crystal  system  theory  remark  W 4f7/2 binding energy (referenced to the Fermi level, calibrated to one measured line) [eV]  W 4f7/2 relative binding energy (substrate line set to zero) [eV]
bare W(110) surface  surface W atom (bonded to H and 10 W, and to 2 C of the adsorbate; 0.1 Å above the adsorbate-free surface's top heavy atom) beside intact adsorbed acetylacetone (enol), θ = 0.88 nm⁻²  RPBE ΔSCF on r2SCAN+rVV10 geometries  its lab check passed, but had no case like this  31.30  -0.09